DFT results

r²SCAN+rVV10 with HSE06 band edges gives P-62m TaN(10-10) on Cmce BaB2Se6(001) (remark: this method failed a lab check: a barrier's change between two metals on one substrate) an n-type barrier height of 1.16 eV and a p-type barrier height of 1.43 eV. r²SCAN with HSE06 band edges gives an Y contact to SiGe (001) an n-type barrier height of 0.23 eV and a p-type barrier height of 0.80 eV. r²SCAN with HSE06 band edges gives Au2Pb on O-terminated diamond(001) (remark: this method failed its lab check) an n-type barrier height of 1.57 eV and a p-type barrier height of 3.73 eV. r²SCAN with HSE06 band edges predicts that a VNi<sub>2</sub> contact to CdZnTe<sub>2</sub> (001) (remark: this method failed its lab check) has an n-type barrier height of 0.82 eV and a p-type barrier height of 0.66 eV.